crystal  case  theory  remark  NQCC C_Q for ¹⁷O [MHz]
low-density amorphous InGaZnO4 (5.53 g/cm³)  O atom (bonded to 2 In and 1 Ga; 3.32 Å from the defect) at an O vacancy holding one H (charge -1; as H on metal; the missing O was bonded to 2 In and 1 Ga; nearest metals Ga at 2.0 Å, In at 2.6 Å, In at 2.9 Å, Ga at 2.9 Å and Zn at 3.3 Å)  HSE06 on r2SCAN geometries  such values missed their lab check; a learned potential made the glass; metals trap two of the electrons, and in HSE06 such forms are almost never as stable as charge +1  5.55